r²SCAN predicts that W substituting for Cu at the coincidence interface of Al-terminated θ-CuAl2(001) with Ta-terminated WC-type TaN(0001) (substituting on the most compressed Cu site, one solute atom per 1.08 nm², matched at 3:15 surface cells, rotated by 15°, TaN strained by 0.1% and -3.7%) (remark: not checked against measurements; an idealized interface, with no sites tried inside the TaN) has a solute binding energy relative to a substitutional site in bulk CuAl$_2$, negative if bound of -0.16 eV.
r²SCAN gives substitutional Ru on the Cu sublattice at the Al-terminated θ-CuAl$_2$(001)/TiN(001) coincidence interface (substitutional solute on the Cu sublattice at 2.2 Å from the interfacial plane, 0.72 nm² per solute, 1:4 supercell matching, rotation 0°, in-plane strain in TiN of 0.3% and 0.3%) (remark: not checked against measurements; an idealized interface, with no sites tried inside the TiN) a solute binding energy relative to a substitutional site in bulk CuAl$_2$, negative if bound of -0.92 eV.
GGA-PBEsol predicts that magnesium substituting for aluminum at the (211) twin boundary in θ-CuAl$_2$ (solute concentration at the boundary of 1 atom/0.74 nm²) (remark: not checked against measurements) has a segregation energy at the most stable site, relative to a substitutional site in bulk CuAl$_2$ (negative = favorable segregation) of -0.28 eV.
r²SCAN predicts that Al-terminated θ-CuAl$_2$(001)/O-terminated α-quartz SiO$_2$(0001) coincidence interface with Ni on the Cu site (substitutional solute on the Cu sublattice at 2.3 Å from the interfacial plane, 1.08 nm² per solute, 3:5 supercell matching, rotation 15°, in-plane strain in SiO$_2$ of 3.5% and -0.4%) (remark: not checked against measurements; an idealized interface, with no sites tried inside the SiO2; the partner has distorted) has a solute binding energy relative to a substitutional site in bulk CuAl$_2$, negative if bound of -0.11 eV.